DFT results

According to DFT (PBEsol), CsRbPdBr5F (space group Imm2) has a mean atomic volume of 30.6 Å³/atom. At the r2SCAN+rVV10 level, ZnSn3O4 (space group P4mm, no. 99) (pressurized to 3 GPa) shows a calculated minimum direct band gap of 1.723 eV. According to DFT (PBE), MgZn (space group P63/mmc, no. 194) (ε_[0001] = -1.2%, uniaxial) has a ⟨ε_⊥⟩ of 0.338 %. At the DFT (PBEsol) level, NiAl (space group P63/mmc, no. 194) (remark: doubtful) shows a Fermi velocity averaged over the Fermi surface of 5.876 10⁵ m/s. At the DFT (PBE) level, ZrTiSi4 (space group F222, no. 22) ((001) biaxial strain, ε = +2.4%) (remark: doubtful) shows a strain-induced change in total energy of 14.52 meV per atom. According to MACE-MPA-0 (machine-learned potential), Sc2AlN3 (space group C2/c, no. 15) has an E_f of -1.63 eV/atom. At the DFT (PBEsol) level, Sr2ZrSnO6 (space group Pmm2, no. 25) (at the lattice parameters of Ca2ZrSnO6) shows a CBM effective mass of 0.34 m0. According to PBE0@PBE, Mg3Zn5SSe7 (space group Pm) (+3% biaxial strain in the (010) plane) has a calculated band-gap energy of 2.92 eV. At the DFT (PBE) level, Ge (space group P63/mmc, no. 194) shows a near-Fermi-level density of states (DOS, window half-width ≈ 0.2 eV) of 0.462 states/eV per atom. According to PET-OMat-S (machine-learned potential), CaMnFeP2 (space group I-4m2, no. 119) ((001) biaxial strain, ε = +1%) has a strain-induced change in total energy of 2.374 meV per atom and an average of the two in-plane principal stresses (tension taken as positive) of 2.503 GPa. According to DFT (PBE), cubic BaZrO3 (space group Pm-3m) (-1.2% biaxial strain in the (110) plane) has a mass density of 6.160 g/cm^3, an average distance from each atom to its closest neighbor of 2.272 Å, a distance from barium to the closest atom in its first coordination shell of 2.956 Å, a longest Ba bond length in the first coordination shell of 3.016 Å and a perpendicular strain ε_⊥ along the (110) normal of 0.815 %. As measured, unstrained BaZrO3 (cubic, Pm-3m) has a density of 6.26 g/cm³ (theoretical density). According to DFT (PBEsol), ScAlN2 (space group P4/mmm) has a mean atomic volume of 9.9 Å³/atom. At the HSE06@PBE level, an atomically thin sheet of In3GaTe4 shows a calculated band-gap energy of 1.85 eV. According to optB88-vdW, 10H-SiC (space group P3m1) (-2.4% uniaxial strain along [0001]) has a calculated band-gap energy of 2.02 eV. In the lab, unstrained SiC (2H, P63mc) shows a band gap of 3.3 eV. According to SevenNet-0+D3(BJ) (machine-learned potential), BiSbSeTe2 (space group P21/m, no. 11) ((010) biaxial strain, ε = +1.6%) has a strain-induced change in total energy of 2.721 meV per atom and an average of the two in-plane principal stresses (tension taken as positive) of 0.831 GPa. According to PET-OMAD-S (machine-learned potential), BaHf2W2S6 (space group P4/mmm, no. 123) (remark: without LO-TO splitting) has a highest-frequency Γ mode without LO–TO splitting of 395 cm^-1.